Crystal & Space group & Method & Remark & Enthalpy of formation [eV atom⁻¹] \\
\hline
BaPd$_{2}$Au & R-3m, #166 & r²SCAN & - & -0.57 \\
In4Al3As2P5 & R3m & PET-OMat-S (machine-learned potential) & - & -0.35 \\
La$_{2}$Ru$_{2}$SiGe & Imma, #74 & r2SCAN+SOC & - & -0.80 \\
WZnAl$_{2}$ & I-4m2, #119 & LAK & - & -0.11 \\
WSi & P2$_{1}$3, #198 & LDA & - & -0.25 \\
LuCuO$_{2}$ & P6$_{3}$/mmc, #194 & MS0 & - & -2.49 \\
monoclinic CaPb$_{2}$S$_{2}$SeSrTe & Pm & PBEsol & - & -1.23 \\
Cu$_{3}$Ir$_{4}$Ga$_{2}$ & P-3m1, #164 & r²SCAN & - & -0.10 \\
Zr$_{4}$IrCu & Cmmm, #65 & MACE-MPA-0 (machine-learned potential) & - & -0.39 \\
ScMo2Si2 & P4/mbm & HSE06 & - & -0.53 \\
LiInGeF6 & P312 & r²SCAN & - & -2.64 \\
BaAg2GaGe & I4mm & MACE-MPA-0 (machine-learned potential) & - & -0.34 \\
Y3RuZn2 & P4/mmm & SevenNet-0 (machine-learned potential) & - & -0.39 \\
ZrHf2S2Se4 & P3m1 & SCAN+rVV10 & - & -1.60 \\
ordered MoS$_{1.5}$Se$_{0.5}$ & Pm, #6 & r²SCAN & doubtful: it includes the strain energy of another functional's geometry & -0.77 \\
Hf$_{3}$AgAu$_{2}$Zn$_{6}$ & Immm, #71 & PBEsol & - & -0.19 \\